First-principles data

Y₃Sc₃AsSe₅ (Cm, No. 8) by DFT (LDA) -> density of states within about 0.4 eV of the Fermi level 0.513 states/eV per atom
LaCd2SiN (Cmcm) by WC (remark: doubtful: it includes the strain energy of another functional's geometry) -> energy of formation -0.36 eV per atom
Al₅NPAs₃ (Imm2, No. 44), on the lattice of Ga5NPAs3 by DFT-r2SCAN -> hole mass (harmonic mean over directions) 0.311 m_e
Pb₂CdZnSe₄ (Pm, No. 6) by DFT-r2SCAN -> mean electron mass 0.50 electron masses
C₃H₁₂InN (R3m, No. 160) by HSE06+D3(BJ) -> mean electron mass 1.36 electron masses
MgMnCoPt (P-43m, No. 215) by DFT-PBEsol -> calculated band gap 0.00 eV
Sr2PtNiO6 (R-3) by PET-OMat-S (machine-learned potential) -> bulk modulus 125 GPa
V₂Ir₃Hg (P4/mmm, No. 123) by optB88-vdW (remark: doubtful: it includes the strain energy of another functional's geometry) -> energy of formation -0.39 eV per atom
NaMoIn₂F₆ (P4/mmm, No. 123), P4/mmm order with 67% unlike pairs by PBEsol+DMFT -> largest lasting moment of a d shell in the paramagnet 2.857 μB, largest instantaneous moment of a d shell 2.954 μB
BaSF₆ (C2, No. 5) by DFT-PBEsol -> energy of formation -2.44 eV per atom
Mn3FeAl4 (P4/mmm), -4.5% uniaxial strain along [001], other dimensions held by MGGAC -> net moment 1.28 μB per atom
PtCo4Ni3 (Pmm2), +1% biaxial strain in the (010) plane by PET-OMat-S (machine-learned potential) -> volume 11.6 Å³ per atom
CrAu₂Ni (I-4m2, No. 119), -1.2% uniaxial strain along [110] by DFT-PBEsol -> density of states within about 0.4 eV of the Fermi level 0.886 states/eV per atom, largest spin moment on one atom 3.138 μB, energy relative to the unstrained cell 1.520 meV/atom, uniaxial stress, positive in tension -2.768 GPa
Ta3NbW2C3 (P3m1), P3m1 order with 0% unlike pairs by DFT-r2SCAN -> lattice constant a 3.098 Å, lattice constant c 14.49 Å, density 14.33 g/cm³, mean distance to the nearest neighbour 2.166 Å
BaPbScTiO₆ (F-43m, No. 216) by DFT-HSE06 -> energy of formation -2.58 eV per atom
CsLiIrCl₆ (P312, No. 149) by DFT-PBEsol -> density of states within about 0.2 eV of the Fermi level 0.764 states/eV per atom, spin polarisation near the Fermi level -73.76 %, largest spin moment on one atom 0.553 μB